DFT results

crystal, symmetry, case, functional, average volume per atom [Å3/atom]
C4 Nb3 Ti3, P-3m1, under 5 GPa pressure, GGA-PBEsol, 12.2